Simulation summary

trigonal ScGe2BiSe5 (space group P3m1) | DFT (r2SCAN) (remark: doubtful: it includes the strain energy of another functional's geometry) | enthalpy of formation -0.68 eV per atom
tetragonal YHfTaO6 (space group P4_2nm) | DFT (r2SCAN) | average electron effective mass 1.74 m_e
orthorhombic CdZn2S3 (space group Cmc2_1) | PET-MAD-S 1.6 (machine-learned potential) | isotropic average of the lattice thermal conductivity tensor at 300 K 9.034 W m⁻¹ K⁻¹ | mean phonon thermal conductivity κph at 300 K, excluding phonon-isotope scattering 9.491 W m⁻¹ K⁻¹
rhombohedral NaRhS2 (space group R-3m) | HISS | calculated Eg (direct) 2.976 eV | direction-averaged hole mass mh (harmonic mean) 1.768 m_e | GH 42.77 GPa | Young's modulus E in the Hill approximation 108.4 GPa | elastic tensor component C11 184.4 GPa | elastic tensor component C12 54.68 GPa
trigonal ordered In0.5Al0.5P0.25As0.75 (space group P3m1) | hybrid DFT (HSE06) (remark: doubtful: it includes the strain energy of another functional's geometry) | enthalpy of formation -0.46 eV per atom
CsSnTe3 (space group P-1) | DFT (r2SCAN) (remark: doubtful) | direction-averaged hole mass mh (harmonic mean) 1.028 m_e
monoclinic CdGa2Se2Te2 (space group C2) | optB88-vdW | atomic volume 29.7 Å^3/atom
cubic Cu3Ge (space group Pm-3m) | hybrid DFT (HSE06) | mean density of states in a window of roughly ±0.4 eV centred on EF 0.265 states/eV per atom
SnHg3S4 (space group P-43m) | DFT (PBEsol) (remark: doubtful: the gap is so narrow that the bands may be inverted) | direction-averaged hole mass mh (harmonic mean) 0.893 m_e
rhombohedral Al4BP5 (space group R3m) | DD-r2SCANH | calculated Eg (direct) 2.052 eV
rhombohedral CaZrSb2 (space group R3m) | DFT (PBEsol) | mean density of states in a window of roughly ±0.2 eV centred on EF 0.317 states/eV per atom | ⟨vF⟩ 5.461 10⁵ m/s | GH 25.62 GPa | Young's modulus E in the Hill approximation 67.14 GPa | elastic tensor component C11 81.05 GPa | elastic tensor component C12 38.53 GPa
tetragonal Ti4CN2 (space group I-4m2) | PET-MAD-S 1.6 (machine-learned potential) | elastic tensor component C44 137.2 GPa | ν_VRH 0.217 | aggregate compressional wave velocity VP 8.880 km/s | transverse acoustic velocity vT in polycrystalline form 5.339 km/s | θD from elastic constants 790.9 K
tetragonal MoPt4 (space group I4/m) | MEAM (force field) | lowest zone-center optical phonon frequency (negative if imaginary) 106.6 cm-1
rhombohedral Y2TeH4 (space group R-3m), on the lattice of La2TeH4 | MACE-MPA-0 (machine-learned potential) (remark: without LO-TO splitting) | highest phonon wavenumber at q = 0 (without LO–TO splitting) 939 cm-1
hexagonal CuS (space group P6_3mc), +2.4% biaxial strain in the (0001) plane | hybrid DFT (HSE06) | calculated VBM–CBM gap 0.00 eV
orthorhombic LaYPdZn (space group Amm2) | MACE-MPA-0 (machine-learned potential) | lowest zone-center optical phonon frequency (negative if imaginary) 72.87 cm-1
Rb2In2PbSn (space group P4mm) | DFT (r2SCAN) | calculated VBM–CBM gap 0.00 eV
L12 CrPd3 (space group Pm-3m), -0.5% uniaxial strain along [001] | DFT (LDA) | net magnetic moment μ 0.00 Bohr magnetons per atom
monoclinic ordered LiInS0.5Te1.5 (space group C2) | MACE-MPA-0 (machine-learned potential) | GH 13.28 GPa | Young's modulus E in the Hill approximation 34.35 GPa | ν_VRH 0.293 | aggregate compressional wave velocity VP 3.192 km/s | transverse acoustic velocity vT in polycrystalline form 1.727 km/s | θD from elastic constants 183.3 K
tetragonal ordered InP0.5As0.25Sb0.25 (space group P-4m2) | GFN1-xTB (tight binding) (remark: without LO-TO splitting) | highest phonon wavenumber at q = 0 (without LO–TO splitting) 333 cm-1
cubic MgRuIrGa (space group F-43m) | PET-OMat-S (machine-learned potential) | aggregate compressional wave velocity VP 4.973 km/s | transverse acoustic velocity vT in polycrystalline form 2.600 km/s | θD from elastic constants 355.6 K
rhombohedral RuCo2Ni2 (space group R-3m), +1.6% biaxial strain in the (0001) plane, other dimensions held | DFT (r2SCAN) | mean density of states in a window of roughly ±0.2 eV centred on EF 1.107 states/eV per atom | degree of spin polarisation around EF -37.29 % | largest on-site spin moment 1.978 μB | E(ε) − E(0) 10.28 meV per atom | average in-plane normal stress (+ tensile, − compressive) 8.538 GPa
ilmenite-type CaSnO3, +1% biaxial strain in the (0001) plane | r2SCAN+D3(BJ)-ATM | orientationally averaged electronic relative permittivity εr,∞ 3.609 | zero-frequency electronic refractive index (directional average) 1.900 | birefringence (ne − no) -0.098
hexagonal Ba2SrCl6 (space group P-62m) | PET-OMAD-S+D3(BJ) (machine-learned potential) | lowest zone-center optical phonon frequency (negative if imaginary) 61.95 cm-1